Calculated properties

compound  space group  system  theory  remark  result
reaction RhF$_{2}$(OH)(g) → RhF$_{2}$(g) + OH(g)  -  -  B2GP-PLYP-D3(BJ)//ωB97X-D3(BJ)  not checked against measurements  0 K bond dissociation energy 2.01 eV
clean (100) surface of TiN  -  reaction [C5H7O2]* + Ru(EtCp)2 → EtCp* + [C5H7O2]Ru(EtCp)* (Ru(EtCp)2 = bis(ethylcyclopentadienyl)ruthenium) at a full inhibitor layer of acetylacetone (enol) (bound by Hacac → C5H7O2* + ½ H2; 3.4 per nm²), 1.78 nm² cell, gas at 10 Pa  transition-state theory on optB88-vdW//r2SCAN+rVV10  not checked against measurements; a structure isn't fully relaxed; a surface atom is drawn up, over an unknown barrier; from a constrained structure, not a true saddle; its electronic state is in doubt; the final products' energy is unknown; with estimated vibrations  log10(r$_{net}$ / s⁻¹) per site at 150 °C, competing reactions neglected -84.2; log10(r$_{net}$ / s⁻¹) per site at 250 °C, competing reactions neglected -68.3; log10(r$_{net}$ / s⁻¹) per site at 350 °C, competing reactions neglected -57.5
InGaZnO$_{4}$ (indium gallium zinc oxide)  P2/m, monoclinic  $\mathrm{V_{In}}$, Ga and Zn ordered in rows, charge 0, spin 1/2, on the In site with 6 O at a mean 2.19 Å, about C1 symmetry, nucleus: O with 2 Ga at 1.87 to 1.91 Å and 1 Zn at 2.00 Å, 2.76 Å from the atom with the most spin  r2SCAN on HSE06 geometries  the state is in doubt  quadrupolar coupling constant χ of oxygen-17 4.97 MHz; atomic spin population (Voronoi partitioning) 0.021 electrons
gas-phase dissociation Si(nBu)Cl3⁻ → Si(nBu)Cl2⁻ + Cl  -  -  ωB97M-V//ωB97X-D3(BJ)  not checked against measurements  ΔE of dissociation at 0 K 2.82 eV
gas-phase dissociative electron attachment e⁻ + SiI(NMe2) → SiI⁻ + NMe2  -  -  PBE0-D3(BJ)//ωB97X-D3(BJ)  not checked against measurements  0 K thermochemical limit for the reaction 2.20 eV
interstitial Cu in amorphous Ta$_{75}$Si$_{25}$  -  relaxed from the largest voids, mean over sites  RPBE on r2SCAN geometries  the same calculation in r2SCAN missed its lab check; a learned potential made the glass; some hops don't start from their lowest state; single hops understate the barrier to diffusion  energy barrier of the most facile single hop 0.87 eV; E$_{sol}$ at the TS of the minimum-barrier hop (vs. bulk Cu) 1.67 eV
3C-SiC  F-43m  interstitial Ta, charge +3, no free-carrier scattering, 1e20 defects/cm³  r2SCAN + T-matrix and Boltzmann transport  this method missed its lab check on dopants that give free carriers; the defect's scattering is probably a little low; may not be converged in the phonon mesh  decrease in the lattice contribution to the thermal conductivity at 300 K 77 %; added lattice thermal resistivity Δ(1/κ$_{L}$) at 300 K 6.8 m K/kW
CoCp(CO)2 adsorbed on Si(100)-(2×1), with one F on each dimer atom  -  coverage 0.85 per nm², reacted: 1 of its O on 1 Si, 1 of its C on 1 Si, inserted into a surface bond, and in the surface 1 Si-Si bond opened  RPBE-D3//r2SCAN+rVV10  not checked against measurements; other products may be lower  energy of reactive adsorption from the gas phase, negative for exothermic adsorption -0.19 eV
gaseous Mo(C6H6)2  -  name: bis(benzene)molybdenum  ωB97M-V without VV10//ωB97X-D3(BJ)  not checked against measurements  mean static electronic polarisability 24.9 Å3
scission of surface-bound Rh(CH$_{2}$CHCH$_{2}$)(CH$_{2}$CHCH) into surface-bound Rh(CH$_{2}$CHCH$_{2}$) and CH$_{2}$CHCH on the Al/Rh termination of RhAl(110)  -  -  harmonic transition-state theory on RPBE//rev-vdW-DF2  no saddle, as the path falls straight to the products  base-10 logarithm of the forward reaction rate constant in s⁻¹ at 200 °C 2.9; base-10 logarithm of the forward reaction rate constant in s⁻¹ at 300 °C 4.7; base-10 logarithm of the forward reaction rate constant in s⁻¹ at 400 °C 6.0; log10 of the reverse rate coefficient in s⁻¹ per surface site at 300 °C, for unit coverages of the reacting species 11.9
interstitial O$_{2}$ in an amorphous In–Ga–Zn oxide with atomic ratio In:Ga:Zn = 3:1:1  -  at a site beside a void where it rests at charge 0 as a triplet O2 molecule, with O bonded to no metal, and O bonded to no metal, Fermi level at the conduction band minimum, against O2 gas  HSE  a learned potential made the glass; not checked against measurements, and a related check on crystals missed; without dispersion; one site in one model  defect formation energy, q = 0 1.09 eV; defect formation energy, q = -1 0.42 eV; defect formation energy, q = -2 0.30 eV
second intermediate in the aqueous cleavage of the Si-N bond of Si(NH2)2F-N(SiH3)2 (a cluster model of silicon nitride) by acid hydrolysis with H3O⁺  -  3 further explicit waters, etchant at 1 mol/L, associative path; at this point: adduct  ωB97M-V/SMD//B3LYP-D4  -  Si-N WBO (bond to leaving group) 0.71; IAO-derived charge of the silicon center 1.81 e; IAO charge on the leaving N -1.33 e; Wiberg bond order of the new Si–O bond 0.68
reaction MoOCl4(g) + 5/2 Si2H6(g) → MoSi2(s) + 2 SiCl2(g) + SiO(g) + 15/2 H2(g)  -  -  optB88-vdW//rev-vdW-DF2  this method missed its lab check, putting depositions too far uphill  electronic contribution to the reaction energy 0.18 eV; reaction free energy ΔG(T = 200 °C, p$_{i}$ = 1 bar for each gas) -4.11 eV; reaction free energy ΔG(T = 300 °C, p$_{i}$ = 1 bar for each gas) -4.92 eV; reaction free energy ΔG(T = 400 °C, p$_{i}$ = 1 bar for each gas) -5.73 eV
gas-phase dissociative ionization e⁻ + InH2(NEt2) → InH2⁺ + NEt2 + 2 e⁻  -  -  ωB97M-V//ωB97X-D3(BJ)  not checked against measurements  0 K thermochemical limit for the reaction 9.31 eV
Al$_{3}$Sc (scandium trialuminide)  Pm$\bar{3}$m, cubic  paired Al and Sc vacancies  r²SCAN  this method missed its lab check on diffusion in compounds  defect formation energy (effective), E$_{f}$^eff, for the on-stoichiometry crystal at 300 °C 2.54 eV
cesium interstitial in methylated silica glass (SiCOH) with two methyls per three silicon atoms  -  charge +1, Fermi level at mid-gap, mean over cells' lowest sites  r²SCAN  not checked against measurements; the glass is a bond-switching model  formation energy in the Cs-rich limit (bulk Cs reference) -2.17 eV; incorporation energy relative to an isolated Cs atom -2.84 eV
rutile TiO2 with 1 Al for Ti and 1 interstitial Li in 16 formula units  -  lowest arrangement found, stress-free, space group Cm, the ideal rutile cell's axes a ≤ b  GGA-PBEsol  the same calculation in PBEsol on the r2SCAN+rVV10 structure missed its lab check; the rutile cell can't hold a distortion that may lower it  high-frequency dielectric constant along a 6.51; optical dielectric constant along the b axis 6.51; optical permittivity ε$_{∞}$ along c 7.95
Ru(cyclo[CCHCHCHCHCH]) adspecies on the (10$\bar{1}$1) surface of ruthenium  -  -  optB88-vdW//rev-vdW-DF2  the same calculation in rev-vdW-DF2 missed its lab check  formation energy E$_{f}$ with respect to solid ruthenium and gaseous CH$_{4}$ and H$_{2}$ 5.33 eV
complex of an O vacancy with extra H and F near the SiO$_{2}$/InGaZnO$_{4}$ interface (both amorphous, model 2)  -  1.7 Å into the amorphous SiO2 from interface 1  TASK  one site in one model; the defect moves or rebonds away from this site; the same calculation in HSE06 missed its lab check  (+2/0) charge transition level above the a-InGaZnO$_{4}$ VBM 0.74 eV
the reaction HfBr3* → HfBr2* + Br* on Hf/N-terminated HfN(100)  -  -  harmonic transition-state theory on optB88-vdW//rev-vdW-DF2  the same calculation in rev-vdW-DF2 missed its lab check on barriers; the program warned about an electronic state  base-10 logarithm of the forward reaction rate constant in s⁻¹ at 200 °C 10.0; base-10 logarithm of the forward reaction rate constant in s⁻¹ at 300 °C 10.4; base-10 logarithm of the forward reaction rate constant in s⁻¹ at 400 °C 10.7; log10 of the reverse rate coefficient in s⁻¹ per surface site at 300 °C, for unit coverages of the reacting species 8.4
Ta(HN(CH3)2)(N(CH3)2)(NH) adsorbed on N-terminated ε-TaN(10-11)  -  -  RPBE//rev-vdW-DF2  the same calculation in rev-vdW-DF2 missed its lab check  E$_{f}$ (vs. Ta(s), CH$_{4}$(g), NH$_{3}$(g), H$_{2}$(g)) 2.50 eV
wurtzite CoO(0001) with 5.7 bridging OH per nm² (a model of cobalt's native oxide)  -  (dimethylamino)trimethylsilane adsorbed, 1.40 nm² cell, gas at 10 Pa  transition-state theory on rev-vdW-DF2//r2SCAN+rVV10  not checked against measurements; this method nearly closes the oxide's gap  common logarithm of the fraction of sites occupied by the intact molecule at equilibrium at 250 °C, disregarding reactions -7.7
L12 TaRh3  Pm-3m  (001) top surface, current in that plane and perpendicular to [100], single crystal with fully diffuse surfaces  r2SCAN + a Boltzmann size-effect model  not checked against measurements; its bulk resistivity comes from a calculation that missed its lab check  thin-film resistivity at 295 K and 5 nm thickness 18.0 μΩ-cm; thin-film resistivity at 295 K and 10 nm thickness 13.3 μΩ-cm; thin-film resistivity at 295 K and 20 nm thickness 10.7 μΩ-cm
zinc-blende SiGe  -  $\mathrm{C_{Si}}$-$\mathrm{V_{Si}}$ pair, an ordered alloy, net spin 1 μB at charge -1 and 0 μB at charge -2  DD-r2SCAN  the spin is unsure; the same atoms are lower as another defect; a lower electronic state was found; from an extrapolated curve; such barriers missed their lab check, and real ones can be far lower  electron capture barrier E$_{b}$ (classical, CCD, initial charge state q = -1) 0.01 eV